crystal & space group & system & functional & remark & result \\
\hline
zinc-blende GaAs & F-43m & B on As's site, in its lowest form at each charge & HSE06 & - & (0/2-) thermodynamic transition level above the valence band edge 0.10 eV; pressure coefficient of the energy separation from the VBM up to the (0/-2) level 2 meV/GPa; pressure coefficient of the depth of the (0/-2) charge transition level below the conduction band edge 115 meV/GPa \\
SiBr₃Cl(ads) on hex. MoSi₂(101̄1) (Si-term.) & - & - & detailed balance with unit sticking on rev-vdW-DF2 & this method missed its lab check on binding energies & log10(k_des/s⁻¹) at 200 °C 12.0; log10(k_des/s⁻¹) at 300 °C 12.8; log10(k_des/s⁻¹) at 400 °C 13.3 \\
acid dissociation [Co(SO₄)(H₂O)₅] ⇌ [Co(SO₄)(OH)(H₂O)₄]⁻ + H⁺ in water & - & ligand, in any protonation state: sulfate & LC-ωPBE-D3(BJ)/SMD//B3LYP-D4 with no outer waters and a literature proton hydration energy & the same calculation in ωB97M-V/SMD missed its lab check; the method's mean absolute error on like measurements is 4.1 log units & ionisation constant pKa at 25 °C 13.3 \\
V_O + 2 H near the a-Al₂O₃/a-SiO₂ interface & - & 1.2 Å from interface 1 on the amorphous Al₂O₃ side & r²SCAN & one site in one model; a nearby site is lower; a lower state of another sort isn't counted; includes a wider rearrangement of the stack; a lower structure may be missing; not checked against measurements & reaction energy of passivation with H₂ as the atomic reservoir, EF at midgap of amorphous Al₂O₃ (negative if exothermic) -0.15 eV \\